cubic RhAl in Pm3̄m, potassium dopant on an aluminum site (K_{Al}), chemical-potential range limited by precipitation of the pure elements or by vacancies forming spontaneously, without other compounds as competing phases; optB86b-vdW on r²SCAN geometries (remark: not checked against measurements); K impurity formation energy in the Rh-rich limit, referenced to bulk K: 3.10 eV; K impurity formation energy in the Al-rich limit, referenced to bulk K: 4.83 eV
gallium zinc oxide (amorphous, 1 Ga per 1 Zn), Ga atom (bonded to 4 O; 2.43 Å from the defect) at interstitial H (charge -1; as a hydroxyl; nearest metals Ga at 2.4 Å, Ga at 2.6 Å, Zn at 2.7 Å, Ga at 2.8 Å and Ga at 2.8 Å); HSE06 on r²SCAN geometries (remark: such values missed their lab check; a learned potential made the glass; metals trap two of the electrons); quadrupole interaction constant C_Q of the ⁷¹Ga nucleus: 20.5 MHz
Ge, substitutional cobalt (Co_{Ge}), at the measured lattice, charge -2, spin 3/2, about Td symmetry, nucleus: Ge with 1 Co at 2.35 Å and 3 Ge at 2.45 Å, 2.35 Å from the atom with the most spin, mean of 4 alike; HSE06 (remark: the isotropic part lacks core polarization); a_iso(⁷³Ge): -8.84 MHz; ⁷³Ge anisotropic hf coupling A_aniso (A∥ = A_iso + 2A_aniso): 0.13 MHz
Σ3 (22-1)/(001)[1-10] asymmetric tilt grain boundary in fcc Cu, normal tension at 0 K, lateral dimensions held fixed, 42-site periodic bicrystal, 2.5 Å narrowest, boundaries 13 Å apart, 450 eV basis cutoff, strain taken against the clean bicrystal's length; r2SCAN; length of the most elongated Cu–Cu bond at 0% strain: 2.64 angstrom; r_void (largest void, to the closest nucleus) at 0% applied strain: 1.8 angstrom
1L In₂Se₂Te (α-In₂Se₃ prototype, bottom→top Se-In-Te-In-Se), relaxed from a polar starting structure with the fourfold-coordinated metal at the bottom and the sixfold-coordinated one on top; PBEsol with spin-orbit coupling (remark: not checked against measurements; rough, as the gap is nearly or fully closed; another form is lower than the polar one); valence band edge Ev relative to the upper vacuum level (at fractional position 0.08 along the line from Γ to K): -5.414 eV; CBM energy at 0.08 of the distance from Γ to K, referenced to the top-surface vacuum level: -5.353 eV
ligand redistribution GaH₂(CH₃)(g) + AlH₃(g) → GaH₃(g) + AlH₂(CH₃)(g); transition-state theory with Eckart tunneling on ωB97M-V//ωB97X-D3(BJ) (remark: not checked against measurements; overstated, as the saddle lies below the reactants; the pair may be trapped as a complex); log₁₀ of the rate coefficient in cm³ molecule⁻¹ s⁻¹ at 100 °C in the high-pressure limit: -9.4; log₁₀ of the rate coefficient in cm³ molecule⁻¹ s⁻¹ at 200 °C in the high-pressure limit: -9.7; log₁₀ of the rate coefficient in cm³ molecule⁻¹ s⁻¹ at 300 °C in the high-pressure limit: -10.2; log₁₀ of the rate coefficient in cm³ molecule⁻¹ s⁻¹ at 400 °C in the high-pressure limit: -10.6
indium gallium oxide (amorphous, 3 In per 1 Ga), O atom (bonded to 4 In at 2.10 to 2.44 Å), no defects, quench #7; LAK on r²SCAN geometries (remark: such values missed their lab check; a learned potential made the glass); ¹⁷O C_Q: 2.68 MHz
a free-standing (001) film of 6 cation layers cut from antipolar orthorhombic (Pbca) Hf0.5Zr0.5O2, indexed on a 10.0 × 5.2 × 5.1 Å cell, Hf and Zr in alternate planes, bare, doped with 1 Sr for Hf and 1 O vacancy per 53 Å² cell, dopants in the second cation layer; LDA on r²SCAN+rVV10 geometries (remark: not checked against measurements; includes a lasting rearrangement of the host); energy to dissolve NaCl-structure SrO in the host and precipitate monoclinic HfO₂: -0.285 eV per Sr; doping-induced shift of the dopant-side vacuum level relative to the far-side vacuum level: 1.87 eV
hexagonal NbN in P6̄m2, gold diffusion by exchange with a vacancy, replacing niobium, with a niobium-site vacancy as its partner; PBEsol on r²SCAN geometries (remark: not checked against measurements); solute–vacancy binding enthalpy at 0 K (positive when the pair is bound): 0.33 eV
cubic RuSi in Pm3̄m, stretched along [100] with all other stress components relaxed to a constant 8 GPa hydrostatic pressure, stress and strain in excess of their hydrostatic values; r2SCAN; transverse strain ε_[010] under an applied tensile strain of 1%: -0.2 %; transverse strain ε_[010] under an applied tensile strain of 2.5%: -0.5 %; transverse strain ε_[010] under an applied tensile strain of 5%: -1.0 %; transverse strain ε_[010] under an applied tensile strain of 7.5%: -1.7 %; transverse strain ε_[010] under an applied tensile strain of 8.8%: -2.1 %
monoclinic ScAl₇N₈ in Cm, iridium dopant on a scandium site (Ir_{Sc}), ordered phase of the alloy; DD-RSH-CAM; minimum Ir–N interatomic distance in charge state +3: 1.84 angstrom; off-centre displacement of the Ir atom at charge +3: 0.07 angstrom; minimum Ir–N interatomic distance in charge state +2: 1.90 angstrom; off-centre displacement of the Ir atom at charge +2: 0.10 angstrom; minimum Ir–N interatomic distance in charge state +1: 1.96 angstrom; off-centre displacement of the Ir atom at charge +1: 0.14 angstrom
Au atom occupying an Nb site in amorphous Ni₆₀Nb₄₀, averaged over the different sites; r2SCAN (remark: not checked against measurements; a learned potential made the glass; only 2 sites gave a value); E_sub with μ_Au and μ_Nb set to the bulk elements: 0.14 eV
CH3 adsorbed on Si-terminated tetragonal MoSi2(112) precovered with 4.0 N(CH3)2 per nm², 1.24 nm² cell; rev-vdW-DF2; q_ads (Bader): -0.65 e; adsorption-induced work function change: -0.02 eV; highest harmonic wavenumber of the adsorbate: 3041 cm-1
gaseous Zn(NEtMe)2, name: bis(ethylmethylamido)zinc; binary-encounter-Bethe (BEB) theory on G0W0 levels//ωB97X-D3(BJ) (remark: not checked against measurements); total electron-impact ionization cross section at 50 eV: 24.1 Å²; total electron-impact ionization cross section at 70 eV: 25.7 Å²; total electron-impact ionization cross section at 100 eV: 25.3 Å²; total electron-impact ionization cross section at 200 eV: 20.7 Å²; total electron-impact ionization cross section at 500 eV: 12.6 Å²; total electron-impact ionization cross section at 1000 eV: 7.80 Å²
amorphous InGaZnO4 with 6.9 OH per nm², band of the symmetric C-H stretch of CH3 bonded to C (3 modes per cell) at the reacting site after the step O-H* + Si(OEt)4 → O-Si(OEt)3* + EtOH, 1.2 nm² cell; PBEsol (remark: not checked against measurements; one small patch, and a learned potential made the glass; the product may have lower forms; rough, from few k-points); IR intensity per cell summed over both in-plane directions: 52 km/mol
rhombohedral LaAlO₃ in R3̄c, phosphorus dopant on a lanthanum site (P_{La}); DD-RSH-CAM; minimum P–O interatomic distance in charge state +2: 1.49 angstrom; off-centre displacement of the P atom at charge +2: 1.07 angstrom; minimum P–O interatomic distance in charge state 0: 1.65 angstrom; off-centre displacement of the P atom at charge 0: 0.92 angstrom
pristine (110) facet of Nb, ordered monolayer of the amine C4H11N (R-NH2 → RNH2*, R = butyl), grafting density 5.21 molecules/nm², 2 per simulation cell; rev-vdW-DF2 (remark: this kind of calculation missed its lab check); monolayer height, measured from the uncoated surface's highest atom to the molecules' highest atom with H omitted: 7.3 angstrom
hexagonal Al₃Ir in P6₃/mmc, free-standing 0.43 nm diameter [2-1-10] nanowire, 4-atom Al₃Ir repeat unit; r2SCAN (remark: not checked against measurements; magnetic here, unlike the bulk, perhaps spuriously); E − E_bulk per atom at 0 K: 1.755 eV atom⁻¹; excess energy per unit nominal surface area at 0 K: 1.97 J/m^2
bare monoclinic ZrO2(-111), ordered monolayer of the carboxylic acid C12H24O2 (R-COOH → RCOO* + H*, R = undecyl, H* on a surface anion), 2.25 molecules per nm², 1 per cell; rev-vdW-DF2 (remark: not checked against measurements); reaction energy per molecule relative to the uncoated surface and gas-phase molecules (negative = favorable): -3.08 eV; monolayer formation energy per unit area from the uncoated surface and the gas (negative if favourable): -7.0 eV/nm²
gaseous InCl2(NH3), name: amminedichloroindium; binary-encounter-Bethe (BEB) theory on Hartree-Fock orbitals with an ωB97M-V threshold (remark: this method missed its lab check); maximum total EI cross section: 13.3 Å²
the aqueous cleavage of the Si-Si bond of Si(OH)2-Si on an edge of a ten-atom cage cut from silicon and capped with H, as on a (100) face (a cluster model of silicon) by OH⁻ with N(CH3)4⁺, 3 further explicit waters, etchant at 1 mol/L, its parts already together, associative path; ωB97M-V/SMD//B3LYP-D4 (remark: this method missed its lab check; the change with temperature is unreliable); effective activation Gibbs energy at 80 °C (maximum rise above the lowest preceding minimum, reactants included): 57.1 kJ/mol; log10 of the reaction rate per bond in 1/s from the Eyring equation at 80 °C with the preassociated etchant complex at 1 M: 4.4
gallium zinc oxide (amorphous, 1 Ga per 5 Zn), O atom (bonded to 4 Zn; 3.07 Å from the defect) at an O vacancy holding one H (charge +1; as H on metal; the missing O was bonded to 1 Ga and 2 Zn; nearest metals Ga at 1.7 Å, Zn at 1.9 Å, Zn at 2.1 Å, Ga at 3.2 Å and Zn at 3.2 Å); r2SCAN (remark: not checked against measurements; a learned potential made the glass; without the cell's charged background, about 0.2 eV higher per unit of positive charge; with the core hole its sign may differ); initial-state O 1s core-level binding energy shift relative to the O average in the defect-free film: 0.14 eV; defect-induced initial-state shift in the O 1s binding energy of the same atom: 0.26 eV
reaction Mo((CH3)3CNH2)((CH3)3CN)(NH)* → Mo((CH3)3CN)(NH)* + (CH3)3CNH2* on Mo/N-terminated β-Mo2N(001); rev-vdW-DF2 (remark: this method puts whole depositions too far uphill; the program warned about an electronic state); ΔE_rxn (species adsorbed separately): -0.55 eV
reaction of the HF₂⁻ anion with Si(OH)₂F–GeH₃ (model compound for SiGe) that cleaves the Si–Ge linkage in water, microsolvated by 3 extra waters, 1 mol/L etchant, associative route; ωB97M-V/SMD//B3LYP-D4 (remark: this method missed its lab check); ΔEel(separated reactants → reactant complex): -46.9 kJ/mol; electronic energy of the first transition state (Si-F bond formation) relative to the separated reactants: -40.6 kJ/mol; relative electronic energy of the first intermediate (adduct, separated reactants = 0): -61.2 kJ/mol; relative electronic energy of TS2 (Si-Ge scission, separated reactants as zero): -21.7 kJ/mol; ΔE_elec of INT2 (bond broken, new group on the center) vs. separated reactants: -42.6 kJ/mol; E(TS3) − E(separated reactants) for the step with 3 H transfers: -28.1 kJ/mol
excess In atom in non-crystalline Al₂O₃, charge: +1, configurational average over supercells; r2SCAN (remark: a learned potential made the glass); initial-state strain energy of the glass matrix for migration: 1.23 eV
bare Mo(110), C atom (bonded to H and 2 C, and to Mo of the surface) of intact adsorbed RuCp2, coverage 0.89 per nm²; r²SCAN on r²SCAN+rVV10 geometries (remark: partly dissociated, with a bond stretched by over 18%); atoms-in-molecules (AIM) charge on C in the ground state: -0.22 e; Bader charge on core-ionised C, counting the hole's positive charge: -1.23 e; Bader electrons gained by the adsorbate upon core-hole creation (overestimates the charge transfer): 0.90
wurtzite GaN with Sr on 16.7% of the cation sites and Sn on 16.7% of the cation sites, stress-free, one quasi-random Ga32Sr8Sn8N48 cell, lowest unconstrained path found for polarization reversal in 48 formula units; LDA (remark: not checked against measurements); energy barrier for polarization reversal: 68.4 meV per formula unit
gallium zinc oxide (amorphous, 2 Ga per 1 Zn), O atom (bonded to 3 Ga; 3.33 Å from the defect) at an O vacancy (charge +2; the missing O was bonded to 2 Ga and 2 Zn; nearest metals Ga at 2.1 Å, Zn at 2.2 Å, Ga at 2.4 Å, Ga at 3.5 Å and Zn at 3.5 Å); r2SCAN (remark: such values missed their lab check; a learned potential made the glass; includes a lasting rearrangement of the glass); ¹⁷O C_Q: 5.85 MHz; quadrupolar asymmetry parameter ηQ: 0.54
bond scission in adsorbed SiCH3 yielding CH3* + Si* on the Co/Si termination of CoSi2(110); rev-vdW-DF2 (remark: not checked against measurements); ΔE_rxn (species adsorbed separately): 0.65 eV
Ca-doped polar orthorhombic HfO₂ (Pca2₁) with Ca on 6.25% of cation sites and charge-compensating vacancies on 3.12% of O sites, (001) film, +2% biaxial strain, Hf₃₀Ca₂O₆₂ SQS cell, homogeneous polarization switching via Pbcm with O crossing the cation planes; PBEsol (remark: the same calculation in r2SCAN+rVV10 missed its lab check; real films switch at far lower fields); intrinsic coercive field from max. dE/dP along the path, forward switching: 18.2 MV/cm; homogeneous-switching coercive field from the path's steepest slope, backward: 18.2 MV/cm
excess Ag atom in non-crystalline La₂Si₂O₇, charge: 0, configurational average over supercells; r2SCAN (remark: not checked against measurements; a learned potential made the glass); migration barrier over 10 Å from the lowest-energy site: 1.83 eV
slab model of the orthorhombic Pca21 Hf₀.₅Zr₀.₅O₂ (100) surface (free-standing, 6 cation layers), P along c, Hf and Zr in alternate planes, 1×2 periodicity, bare slab, doping 2 Sm_Hf and 1 V_O per 51 Å², dopant sites in the second cation plane from the face with the lower vacuum level before doping; r²SCAN+rVV10 (remark: this method missed its lab check; the doped film is only metastable with the dopants in the middle; includes a rearrangement of a face with the dopants in the middle); Sm segregation energy relative to the central layer of the film, negative for favorable segregation: -0.101 eV per Sm